DFT results

Q: What does scalar-relativistic CCSD(T) give for an isolated pair of neutral Mo and Bi atoms (lowest electronic state found, relative to the separate atoms) (remark: not checked against measurements; lacks spin-orbit coupling, which matters here)?
A: The interatomic potential energy U(r) at r = 1.2 Å is 134.4 eV, the interatomic potential energy U(r) at r = 1.3 Å is 90.86 eV, the interatomic potential energy U(r) at r = 1.4 Å is 61.77 eV, the interatomic potential energy U(r) at r = 1.5 Å is 41.94 eV, the interatomic potential energy U(r) at r = 1.6 Å is 27.76 eV and the interatomic potential energy U(r) at r = 1.8 Å is 11.09 eV.

Q: What does scalar-relativistic PBE0 give for a neutral Cd atom interacting with a neutral Hf atom in vacuum (lowest electronic state found, relative to the separate atoms) (remark: not checked against measurements)?
A: The interatomic potential energy U(r) at r = 0.9 Å is 405.6 eV and the interatomic potential energy U(r) at r = 1 Å is 251.6 eV.